scheelite-type ZrGeO4 (0 0 1) surface, t_film = 7.9 Å; HSE06@PBE; valence band maximum below the vacuum level 8.7 eV
orthorhombic CrCuF4 (1 0 0) surface in Cmmm, t_film = 6.8 Å; DFT (PBEsol) (remark: doubtful); conduction band minimum below the vacuum level 5.7 eV
cubic Al12Nb in Im-3; DFT (PBE); DOS within ~0.4 eV of E_F 0.462 states/eV per atom
beta-SnCsI3; SCAN; calculated bandgap 0.7 eV
monoclinic Sn2Ge3 in Cm, arsenic dopant on a germanium site (site 6 of 6), substitution level 1/18; DFT (PBEsol); DOS within ~0.4 eV of E_F 0.134 states/eV per atom
CaMg2Bi2 in P-3m1, (11-20) surface, 7.2 Å film; DFT (PBE); E_surf 0.5 J m-2
rhombohedral Bi3Se4 in R-3m, antimony dopant on a bismuth site (site 1 of 2), substitution level 1/12; PBE+D3 (remark: doubtful); DOS within ~0.4 eV of E_F 0.336 states/eV per atom
vulcanite CuTe in Pmmn, bismuth dopant on a tellurium site, with 25% bismuth; r2SCAN+rVV10; DOS within ~0.4 eV of E_F 0.340 states/eV per atom